Computed values

Task: estimate the r2SCAN+rVV10 result for Tb7CoI12 [R-3] (remark: without LO-TO splitting).
Answer: highest zone-center phonon 255 cm⁻¹

Q: What does r2SCAN give for Sr3Ge2O7 [I4/mmm] (T = 600 K)?
A: The lattice thermal conductivity (a) is 4.6 W/(m K), the lattice thermal conductivity (b) is 4.6 W/(m K) and the lattice thermal conductivity (c) is 2.9 W/(m K).